When RbLiH₂Br₂Cl₂ (space group C2) (uniaxially strained by -2.4% along [010]) is calculated with DFT (PBEsol), the electron effective mass m* is 0.41 m_0.
We ran DFT-LDA on MnPtNi₂ (space group P4/mmm) and found that its DOS within ~0.2 eV of EF is 1.237 states/eV per atom, its mean magnitude of the group velocity on the Fermi surface is 2.316 10⁵ m/s, its spin polarization near EF is 24.69 %, its largest on-site spin moment is 3.027 Bohr magnetons, its MCA energy (positive for easy-axis anisotropy) is 0.538 meV per atom and its MAE density (easy axis if positive) is 7.132 MJ/m³.